gaseous HfBr(NMe2)⁻, doublet, anion of: bromo(dimethylamido)hafnium / ωB97X-D3(BJ) / Hf-Br distance 2.599 Å / Hf-N distance 2.071 Å / Br-Hf-N angle 157 degrees